formula	space group	case	theory	remark	result
t-ZrO2:Al (P42/nmc) with 6.25% Al on the cation sublattice and 1.56% charge-compensating V_O on the O sublattice	-	clamped to the polar phase's (111) plane at -1% biaxial strain, in its own lowest orientation, one quasi-random Zr30Al2O63 cell	HSE06 on r2SCAN+rVV10 geometries	the same calculation in r2SCAN+rVV10 missed its lab check; the polar phase is strongly distorted	energy relative to the polar Pca21 film -4.5 meV per formula unit
monoclinic HfO2	#14	molybdenum on the hafnium site	DD-RSH-CAM	a charge may not be stable; a further charge may be stable	lowest stable charge -4 e
amorphous In-Ga-Zn oxide (In:Ga:Zn = 5:1:3)	-	O atom (bonded to 3 In and 1 Zn; 3.60 Å from the defect) at interstitial H (charge -1; as a hydroxyl; nearest metals Zn at 2.6 Å, In at 2.6 Å, Zn at 3.0 Å, In at 3.0 Å and In at 3.2 Å)	HSE06 on r2SCAN geometries	such values missed their lab check; a learned potential made the glass; it may ionize in a larger cell; metals trap two of the electrons, and in HSE06 such forms are almost never as stable as charge +1; includes a lasting rearrangement of the glass	quadrupole coupling C_Q of ¹⁷O 2.52 MHz
methylated amorphous SiO2 (a model of SiOCH), with 2.8 Si-CH3 and 1.4 OH per nm², carrying the product of O-H* + Ru(cymene)(chd) → O-Ru(cymene)(chd·H)*	-	reaction Ru(cymene)(chd·H)* + H2 → Ru(chd·H)(H2)* + cymene (with further changes of bonds), 1.45 nm² cell	r2SCAN+rVV10	not checked against measurements; one patch of a glass that a learned potential made; other bonds change too; the slab may have a lower form	reaction energy (from the separated reactants to the adsorbed products) 0.51 eV; reaction energy (from the separated reactants to the separated products) 1.29 eV; desorption energy of the gaseous product 0.78 eV
pristine Cu(111)	-	reaction [C4H9S]* + MoO2Cl2 → Cl* + [C4H9S]MoO2Cl at a full inhibitor layer of butanethiol (bound by BuSH → C4H9S* + ½ H2; 6.1 per nm²), less one molecule per cell,, 1.48 nm² cell	optB88-vdW//r2SCAN+rVV10	not checked against measurements; the top may be a constrained point on the way into the layer	transition-state energy (relative to the separated reactants) -0.68 eV
amorphous oxide of Ga and Zn in the atomic ratio 5:1	-	O atom (bonded to 2 Ga and 1 Zn; 3.42 Å from the defect) at interstitial H (charge -1; as a hydroxyl; nearest metals Ga at 2.4 Å, Ga at 2.6 Å, Ga at 2.6 Å, Ga at 2.8 Å and Zn at 2.8 Å)	DFT (r2SCAN)	such values missed their lab check; a learned potential made the glass; it may ionize in a larger cell; metals trap two of the electrons, and in HSE06 such forms are almost never as stable as charge +1; includes a lasting rearrangement of the glass	quadrupole coupling C_Q of ¹⁷O 5.09 MHz; field-gradient asymmetry η 0.57
Si-I	-	oxygen on a lattice site, charge -1, 1 unpaired electron, O relaxed off the site, like an interstitial beside a vacancy, no free-carrier scattering, 1e20 defects/cm³	r2SCAN + T-matrix and Boltzmann transport	this method missed its lab check on dopants that give free carriers; leaves out scattering by the defect's spin or reorientation	lattice thermal conductivity at 300 K (free paths limited by boundaries to 20 nm) 11.8 W/(m K); lattice thermal conductivity at 300 K (free paths limited by boundaries to 100 nm) 20.0 W/(m K); lattice thermal conductivity at 300 K (free paths limited by boundaries to 1000 nm) 29.9 W/(m K)
O-site F dopant in a-InGaZnO4	-	at an O site originally bonded to Zn at 1.91 Å, In at 2.16 Å, In at 2.16 Å, In at 2.29 Å	hybrid DFT (HSE06)	a learned potential made the glass; not checked against measurements; one site in one model	reaction energy of filling the O vacancy (negative if favourable) (from ½F2, charge 0 when empty and +1 when filled, Fermi level at the conduction band minimum) -4.38 eV; reaction energy of filling the O vacancy (negative if favourable) (from ½F2, charge +2 when empty and +1 when filled, Fermi level at the conduction band minimum) -5.31 eV